| crystal | system | method | remark | O 1s core-level shift (CLS) from the mean O binding energy in the pristine film [eV] |
|---|---|---|---|---|
| a-InGaZnO₄ (low density, 5.24 g/cc) | O atom (neighbours Ga at 1.87 Å (which has 4 O), Ga at 1.88 Å (4 O), Zn at 1.99 Å (4 O); 3.12 Å from the defect) at interstitial H (charge -1; as H on metal; nearest metals Ga at 1.5 Å, Zn at 2.7 Å, Ga at 2.8 Å, Ga at 3.0 Å and In at 3.0 Å) | HSE06 ΔSCF on r2SCAN geometries | not checked against measurements; a learned potential made the glass; usually not the lowest form at this charge; without the cell's charged background, about 0.2 eV higher per unit of positive charge | 0.21 |